{"formula": "bismuth selenide (Bi₂Se₃)", "sg": "P31c", "case": "-1% (101̄0) biaxial strain", "xc": "PET-MAD-S 1.6 (machine-learned potential)", "energy relative to the unstrained cell [meV/atom]": 0.685, "mean in-plane stress, positive in tension [GPa]": -0.393}
{"formula": "AgAuGa2Se4", "sg": "I-4", "case": "+2.25% uniaxial strain along [100]", "xc": "SG4", "energy relative to the unstrained cell [meV/atom]": 1.267, "uniaxial stress, positive in tension [GPa]": 0.772}
{"formula": "LaAg₃Sb₂", "sg": "P3̄m1", "case": "sheared by +2.25% between the [11̄00] and [112̄0] axes", "xc": "DFT (r2SCAN)", "energy relative to the unstrained cell [meV/atom]": 1.548, "shear stress [GPa]": 0.922}
{"formula": "NaCl3", "sg": "R-3m", "case": "-1% uniaxial strain along [1-100]", "xc": "PET-OMat-S (machine-learned potential)", "energy relative to the unstrained cell [meV/atom]": -0.006, "uniaxial stress, positive in tension [GPa]": -0.020}